{"compound": "(1 0 0) HfZrN surface", "space_group": "Pmn2₁", "system": "6.6 Å film", "method": "GGA-PBE", "average nearest-neighbor distance ⟨d_NN⟩ [angstrom]": 2.138, "film thickness measured between the outermost atomic centers [angstrom]": 4.740, "shortest nearest-neighbor distance [angstrom]": 2.046}
{"compound": "HfPtS2Te2", "space_group": "Pm", "system": "sheet, 2 layers", "method": "rev-vdW-DF2", "average nearest-neighbor distance ⟨d_NN⟩ [angstrom]": 2.544, "thickness between the outermost atoms [angstrom]": 9.735, "average spacing between adjacent layers [angstrom]": 6.265}
{"compound": "(101̄0) Al₂GaB₃N₃P₃ surface", "space_group": "P31m", "system": "9.6 Å film", "method": "GGA-PBE", "average nearest-neighbor distance ⟨d_NN⟩ [angstrom]": 1.724, "film thickness measured between the outermost atomic centers [angstrom]": 8.458, "shortest nearest-neighbor distance [angstrom]": 1.411}
{"compound": "rock-salt AlAs", "space_group": "Fm-3m", "system": "(001) surface, 13.3 Å film", "method": "GGA-PBE", "average nearest-neighbor distance ⟨d_NN⟩ [angstrom]": 2.597, "film thickness measured between the outermost atomic centers [angstrom]": 10.87, "shortest nearest-neighbor distance [angstrom]": 2.552}
{"compound": "CoSi", "system": "(110) film, about 10 Å thick, with Ni for the outermost Co", "method": "GGA-PBE", "average nearest-neighbor distance ⟨d_NN⟩ [angstrom]": 2.385, "thickness between the outermost atoms [angstrom]": 8.075, "nearest-neighbour distance from a substitution site to the rest of the slab [angstrom]": 2.363}
{"compound": "(112̄0) ordered Hg₀.₅Zn₀.₅S surface", "space_group": "R3m", "system": "5.9 Å film", "method": "r²SCAN", "average nearest-neighbor distance ⟨d_NN⟩ [angstrom]": 2.328, "film thickness measured between the outermost atomic centers [angstrom]": 4.498, "shortest nearest-neighbor distance [angstrom]": 2.262}
{"compound": "(1 1 0) beta-Sn surface", "system": "12.6 Å film", "method": "GGA-PBE", "average nearest-neighbor distance ⟨d_NN⟩ [angstrom]": 3.048, "film thickness measured between the outermost atomic centers [angstrom]": 10.54, "shortest nearest-neighbor distance [angstrom]": 3.029}
{"compound": "(0 0 1) Ba₂ZnO₃ surface", "space_group": "C2/c", "system": "18.7 Å film", "method": "GGA-PBEsol", "average nearest-neighbor distance ⟨d_NN⟩ [angstrom]": 2.170, "film thickness measured between the outermost atomic centers [angstrom]": 17.45, "shortest nearest-neighbor distance [angstrom]": 1.919}
{"compound": "delta-GaSe", "space_group": "P63mc", "system": "sheet, 4 layers", "method": "r2SCAN+D3(BJ)", "average nearest-neighbor distance ⟨d_NN⟩ [angstrom]": 2.444, "thickness between the outermost atoms [angstrom]": 28.88, "average spacing between adjacent layers [angstrom]": 8.045}
{"compound": "Pd", "space_group": "Fm-3m", "system": "(110) surface, 6.8 Å film", "method": "GGA-PBEsol", "average nearest-neighbor distance ⟨d_NN⟩ [angstrom]": 2.662, "film thickness measured between the outermost atomic centers [angstrom]": 5.302, "shortest nearest-neighbor distance [angstrom]": 2.651}
{"compound": "(0 0 1) Cu surface", "space_group": "Fm3̄m", "system": "10.7 Å film", "method": "GGA-PBEsol", "average nearest-neighbor distance ⟨d_NN⟩ [angstrom]": 2.509, "film thickness measured between the outermost atomic centers [angstrom]": 8.888, "shortest nearest-neighbor distance [angstrom]": 2.498}
{"compound": "(112̄0) Cd₂Zn₃S₄Te surface", "space_group": "R3m", "system": "6.1 Å film", "method": "GGA-PBE", "average nearest-neighbor distance ⟨d_NN⟩ [angstrom]": 2.391, "film thickness measured between the outermost atomic centers [angstrom]": 5.155, "shortest nearest-neighbor distance [angstrom]": 2.278}
{"compound": "rock-salt ScN", "space_group": "Fm-3m", "system": "(001) surface, 20.3 Å film", "method": "GGA-PBE", "average nearest-neighbor distance ⟨d_NN⟩ [angstrom]": 2.226, "film thickness measured between the outermost atomic centers [angstrom]": 17.94, "shortest nearest-neighbor distance [angstrom]": 2.180}
{"compound": "(1 1 0) NbP surface", "space_group": "I4₁md", "system": "5.9 Å film", "method": "GGA-PBE", "average nearest-neighbor distance ⟨d_NN⟩ [angstrom]": 2.468, "film thickness measured between the outermost atomic centers [angstrom]": 4.827, "shortest nearest-neighbor distance [angstrom]": 2.378}
{"compound": "(1 0 0) Mg₂Sn₃O₈ surface", "space_group": "C2/m", "system": "9.9 Å film", "method": "GGA-PBEsol", "average nearest-neighbor distance ⟨d_NN⟩ [angstrom]": 2.001, "film thickness measured between the outermost atomic centers [angstrom]": 7.678, "shortest nearest-neighbor distance [angstrom]": 1.889}
{"compound": "ZnTe", "space_group": "F-43m", "system": "(110) surface, 8.6 Å film", "method": "GGA-PBEsol", "average nearest-neighbor distance ⟨d_NN⟩ [angstrom]": 2.588, "film thickness measured between the outermost atomic centers [angstrom]": 6.906, "shortest nearest-neighbor distance [angstrom]": 2.580}
{"compound": "(1 0 0) RhCuAl₄ surface", "space_group": "I422", "system": "8.9 Å film", "method": "LDA", "average nearest-neighbor distance ⟨d_NN⟩ [angstrom]": 2.453, "film thickness measured between the outermost atomic centers [angstrom]": 7.607, "shortest nearest-neighbor distance [angstrom]": 2.412}
{"compound": "(1 1 0) AuGaAl surface", "space_group": "P4mm", "system": "12.9 Å film", "method": "GGA-PBEsol", "average nearest-neighbor distance ⟨d_NN⟩ [angstrom]": 2.578, "film thickness measured between the outermost atomic centers [angstrom]": 11.08, "shortest nearest-neighbor distance [angstrom]": 2.487}
{"compound": "TaGeSi", "space_group": "Fdd2", "system": "(010) surface, 4.4 Å film", "method": "LDA", "average nearest-neighbor distance ⟨d_NN⟩ [angstrom]": 2.526, "film thickness measured between the outermost atomic centers [angstrom]": 2.761, "shortest nearest-neighbor distance [angstrom]": 2.466}
{"compound": "(112̄0) InAlPAs surface", "space_group": "R3m", "system": "4.1 Å film", "method": "GGA-PBE", "average nearest-neighbor distance ⟨d_NN⟩ [angstrom]": 2.410, "film thickness measured between the outermost atomic centers [angstrom]": 2.901, "shortest nearest-neighbor distance [angstrom]": 2.312}
{"compound": "(0 1 0) NbW₃ surface", "space_group": "Cmmm", "system": "4.5 Å film", "method": "GGA-PBEsol", "average nearest-neighbor distance ⟨d_NN⟩ [angstrom]": 2.591, "film thickness measured between the outermost atomic centers [angstrom]": 2.368, "shortest nearest-neighbor distance [angstrom]": 2.529}
{"compound": "(112̄0) Li₂NbBiO₆ surface", "space_group": "R3̄", "system": "10.4 Å film", "method": "GGA-PBEsol", "average nearest-neighbor distance ⟨d_NN⟩ [angstrom]": 1.945, "film thickness measured between the outermost atomic centers [angstrom]": 9.714, "shortest nearest-neighbor distance [angstrom]": 1.767}
{"compound": "CdZnS2", "space_group": "R3m", "system": "(11-20) surface, 11.8 Å film", "method": "r²SCAN", "average nearest-neighbor distance ⟨d_NN⟩ [angstrom]": 2.354, "film thickness measured between the outermost atomic centers [angstrom]": 10.64, "shortest nearest-neighbor distance [angstrom]": 2.259}
{"compound": "(0 1 0) CuInTe₂ surface", "space_group": "C2/m", "system": "8.3 Å film", "method": "GGA-PBE", "average nearest-neighbor distance ⟨d_NN⟩ [angstrom]": 2.729, "film thickness measured between the outermost atomic centers [angstrom]": 6.383, "shortest nearest-neighbor distance [angstrom]": 2.634}